Computed values

transition-state theory on HSE06-D3(BJ)//r²SCAN+rVV10 gives methoxo(methyl)bis(methylcyclopentadienyl)hafnium adsorbed on a full inhibitor layer of aniline (bound by aniline + OH* → C6H6N* + H2O; 4.2 per nm²), less one molecule per cell, on a-HfO2 with a surface OH coverage of 6.7 per nm² (A = 1.19 nm², P = 10 Pa) (remark: not checked against measurements; one patch of a glass that a learned potential made; with estimated vibrations) a log10 of the equilibrium fractional coverage by the intact molecule, ignoring reactions (250 °C) of -6.2.
transition-state theory on r²SCAN+rVV10 predicts that Mo(CO)6 adsorbed on a full inhibitor layer of octylphosphonic acid (bound by OctPO3H2 → PC8H18O3* + ½ H2; 5.4 per nm²), less one molecule per cell, on W (110), bare (A = 1.48 nm², P = 10 Pa) (remark: not checked against measurements; the reference layer relaxed to a lower form; with estimated vibrations) has a log10 of the equilibrium fractional coverage by the intact molecule, ignoring reactions (250 °C) of -8.2.
transition-state theory on optB88-vdW//r²SCAN+rVV10 gives HfCl4 adsorbed on a full inhibitor layer of N,N-dimethylaniline (bound by PhNMe2 → C8H10N* + ½ H2; 1.9 per nm²) on Ru (0001), bare (A = 1.57 nm², P = 10 Pa) (remark: not checked against measurements; with estimated vibrations) a log10 of the equilibrium fractional coverage by the intact molecule, ignoring reactions (250 °C) of -6.8.
transition-state theory on rev-vdW-DF2//r²SCAN+rVV10 gives diethyl sulfide adsorbed on amorphous SiO2 with 4.1 OH per nm² (1.45 nm² cell, gas at 10 Pa) (remark: not checked against measurements; one patch of a glass that a learned potential made; the slab has a lower form) a log10 of the equilibrium fractional coverage by the intact molecule, ignoring reactions (250 °C) of -3.5.
transition-state theory on ωB97M-V//r²SCAN+rVV10 gives (1,3-cyclohexadiene)(p-cymene)ruthenium adsorbed on a full inhibitor layer of acetic acid (bound by AcOH + NH2* → C2H3O2* + NH3; 4.3 per nm²), less one molecule per cell, on amorphous Si3N4 with 4.3 NH2 and 4.3 NH per nm² (1.16 nm² cell, gas at 10 Pa) (remark: not checked against measurements; one patch of a glass that a learned potential made; the slab has a lower form; with estimated vibrations) a log10 of the equilibrium fractional coverage by the intact molecule, ignoring reactions (250 °C) of -3.6.
transition-state theory on HSE06-D3(BJ)//r²SCAN+rVV10 predicts that methoxytrimethylsilane adsorbed on a-Al2O3 with a surface OH coverage of 7.2 per nm² (A = 1.11 nm², P = 10 Pa) (remark: not checked against measurements; one patch of a glass that a learned potential made; the slab has a lower form) has a log10 of the equilibrium fractional coverage by the intact molecule, ignoring reactions (250 °C) of -4.6.
transition-state theory on rev-vdW-DF2//r²SCAN+rVV10 predicts that W(CO)6 adsorbed on a full inhibitor layer of butanethiol (bound by BuSH → C4H9S* + ½ H2; 5.6 per nm²), less one molecule per cell, on bare TiN(100) (1.78 nm² cell, gas at 10 Pa) (remark: not checked against measurements; a structure isn't fully relaxed; the reference layer relaxed to a lower form; with estimated vibrations) has a log10 of the equilibrium fractional coverage by the intact molecule, ignoring reactions (250 °C) of -9.8.
transition-state theory on optB88-vdW//r²SCAN+rVV10 predicts that RuO4 adsorbed on a full inhibitor layer of 1,2,4-triazole (bound by triazole → C2H2N3* + ½ H2; 5.4 per nm²), less one molecule per cell, on Cu (111), bare (A = 1.48 nm², P = 10 Pa) (remark: not checked against measurements; the inhibitors move aside, over an unknown barrier; with estimated vibrations) has a log10 of the equilibrium fractional coverage by the intact molecule, ignoring reactions (250 °C) of 0.0.